* Cr, (111) slab, about 11 Å thick, with Co for the outermost Cr: r²SCAN (remark: doubtful) electron work function 3.9 eV
* ordered Hf₀.₂₅Zr₀.₂₅Ti₀.₅Se₂ [P2/m, monoclinic], two-dimensional structure, 2 layers: LDA electron work function 5.6 eV
* NbVN₂(112̄0) surface [P3m1, trigonal], 9.3 Å film: GGA-PBE electron work function 3.8 eV
* MgAg2 [C2/m], (110) surface, 11.9 Å film: LDA electron work function 4.1 eV
* TaC(110) surface [F4̄3m, cubic], 13.6 Å film: GGA-PBEsol electron work function 4.2 eV [experiment: TaC (Fm-3m): work function = 3.8 eV]
* C, B substituting for C in a sheet, under +2% of biaxial strain in its plane, 3.12% B: LDA (remark: doubtful) electron work function 5.4 eV
* W₂MoSi₆(100) surface [Fmmm, orthorhombic], 4.5 Å film: GGA-PBEsol electron work function 4.6 eV
* orthorhombic WP₂(010) surface, 16.7 Å film: LDA electron work function 5.1 eV
* Ni3Sn [P63/mmc], (0001) surface, 4.2 Å film: GGA-PBE electron work function 4.5 eV
* δ-TiH₂(111) surface, 23.0 Å film: GGA-PBE electron work function 4.1 eV
* PdTa₂S₄Se₂, Se-site As (As_Se) (10-fold site) in a sheet, 16.7% As: GGA-PBEsol (remark: doubtful) electron work function 5.2 eV
* TiMo(100) surface [Cmmm, orthorhombic], 4.8 Å film: GGA-PBE electron work function 3.5 eV
* PtCuAl4 [I422], (100) surface, 9.1 Å film: WC electron work function 4.1 eV
* AlGa₅Se₃S₃, neutral vacancy on the Ga sublattice (V_Ga) (next to 1 Al, 2 S and 1 Se) in a sheet, 36-atom cell: LDA (remark: doubtful) electron work function 5.7 eV
* TaAs, (100) slab, about 9 Å thick, with Si for the outermost As: GGA-PBE electron work function 4.6 eV
* MnNbAs₂(112̄0) surface [P3̄m1, trigonal], 3.4 Å film: GGA-PBEsol electron work function 5.0 eV